Crystal & Symmetry & Case & Method & Remark & Result & expt. \\
\hline
SnGeCSi5 & #1 & neutral antisite Ge on the C sublattice (Ge_{C}), 32-atom cell, from the pure elements & r²SCAN & - & energy of formation -1.46 eV & - \\
GaAl2InO6 & #8 & - & MACE-MPA-0 (machine-learned potential) & - & bulk elastic modulus 148 GPa & - \\
galena (PbS) & #225 & (001) surface, 9.0 Å film & r²SCAN & - & ionization potential (IP) 4.61 eV & PbS (Fm-3m): ionisation energy = 5 eV (photoemission threshold) \\
orthorhombic YAlO3(100) & - & 5.3 Å film & revPBE & doubtful: it includes the strain energy of another functional's geometry & surface energy γ 1.13 J m⁻² & - \\
lonsdaleite (C) & - & (10-11) surface, 16.4 Å film, hydrogen-capped & PET-OMAD-S (machine-learned potential) & - & surface energy γ relative to the bulk crystal and gas-phase H2 -1.002 J m⁻² & - \\
Pt2GeSi & Pmma & - & GGA-PBEsol & - & cell length a 4.898 Å; unit cell dimension b 4.901 Å; unit-cell parameter c 5.018 Å; ρ 13.53 g/cm³; ⟨d_NN⟩ 2.489 Å; minimum atomic pair distance r_min 2.485 Å & - \\
NiAl2 & Immm & - & DFT-LDA & - & atomic volume 12.8 Å3/atom & - \\
Pb3ZrTi2O9 & #35 & neutral vacant O site (Va_{O}) (next to 2 Ti), 30-atom cell, from the pure elements & MACE-MPA-0+D3(BJ) (machine-learned potential) & - & energy of formation 5.02 eV & - \\
BiAsF10 & P4/m & - & PET-MAD-S 1.6 (machine-learned potential) & doubtful: it includes the strain energy of another functional's geometry & mixing energy relative to BiF5 and AsF5 in the I4/m structure 38.58 meV/atom & - \\
wurtzite CdO(11-20) & #186 & 5.5 Å film & DFT-LDA & - & electron affinity (EA) 5.33 eV & - \\
NaAgRe2O8 & I-4 & - & DFT-LDA & doubtful: it includes the strain energy of another functional's geometry & formation enthalpy -1.82 eV/atom & - \\
CsRbGeF6(110) & #216 & 9.5 Å film & DFT-LDA & - & electron affinity (EA) 2.78 eV & - \\
ordered Sr0.5Ca0.5Cl2 & #166 & - & rev-vdW-DF2 & - & electron band mass 0.37 m0 & - \\
InLiO & #123 & neutral native In interstitial (In_{i}), 24-atom cell & rev-vdW-DF2 & - & D(E) averaged from about 0.4 eV below to about 0.4 eV above E_F 0.147 states/eV per atom & - \\
Pb2BrI3 & P3m1 & neutral Br vacancy, 24-atom cell & PBE+D3(BJ) & - & avg. 1NN radial relaxation around the defect (+ outward, − inward) -0.193 Å; maximum host-atom displacement 0.251 Å & - \\
YFe2Si2(100) & #139 & 7.8 Å film & GGA-PBEsol & doubtful & surface energy γ 2.61 J m⁻² & - \\
ordered W0.5Mo0.5O3 & #129 & N replacing O (N_{O}) (next to 1 Mo), 1 in 24 & r²SCAN & doubtful: the moment doesn't fit the electron count, so bands are partly filled on this k-mesh & total spin magnetic moment of the cell 0.778 μ_B; maximum spin magnetic moment on a single atom 0.268 μ_B & - \\
LaTe2(100) & #28 & 20.3 Å film & MACE-MPA-0 (machine-learned potential) & doubtful & surface energy γ 0.56 J m⁻² & - \\
In4N3BrCl2 & Cm & - & PBE0@PBE & - & computed band gap E_g 1.09 eV & - \\
CuO & P42/mmc & (101) surface, 7.7 Å film & WC & - & D(E) averaged from about 0.2 eV below to about 0.2 eV above E_F 0.670 states/eV per atom & - \\
antifluorite Rb2Te & #225 & Se replacing Te (Se_{Te}), 1 in 8 & r²SCAN & - & cell length a 8.496 Å; average nearest-neighbor distance at the 8-coordinate dopant site 3.573 Å; lattice volume change on a per-atom basis -2.063 % & - \\
H5AsP2O10 & #2 & - & r²SCAN & - & electron band mass 0.93 m0 & - \\
CoCu2(0001) & #164 & 19.0 Å film & GGA-PBEsol & - & magnetic moment 0.53 μB/atom & - \\
In4P3N & #215 & - & GGA-PBEsol & doubtful & D(E) averaged from about 0.4 eV below to about 0.4 eV above E_F 0.061 states/eV per atom & - \\
ordered In0.25Ga0.75N & #215 & - & r²SCAN & - & bulk elastic modulus 179 GPa & - \\
Bi2InSbTe6 & - & sheet & GGA-PBE & doubtful & electron affinity (EA) 4.74 eV & - \\
ordered NiSn0.25Si0.75 & #25 & - & WC & - & atomic volume 12.7 Å3/atom & - \\
ordered InSe0.5S0.5 & #8 & sheet, 2 layers & SevenNet-l3i5+D3(BJ) (machine-learned potential) & - & cleaving energy 0.28 J m⁻² & - \\
beta-La(111) & - & 11.8 Å film & GGA-PBEsol & - & ⟨d_NN⟩ 3.509 Å; geometric slab thickness excluding atomic radii 8.611 Å; minimum atomic pair distance r_min 3.509 Å & - \\
GaAl6(100) & #12 & 9.4 Å film & DFT-LDA & - & work function φ 4.07 eV & - \\
ordered Mg0.75Zn0.25Te & #215 & Cl replacing Te (Cl_{Te}), 1 in 16 & SCAN & - & computed widest band gap in the vicinity of the Fermi level 2.165 eV; computed energy gap between occupied and unoccupied states 0.000 eV & - \\
omega-phase Ti(10-10) & - & 10.6 Å film & GGA-PBE & - & ⟨d_NN⟩ 2.638 Å; geometric slab thickness excluding atomic radii 8.899 Å; minimum atomic pair distance r_min 2.571 Å & - \\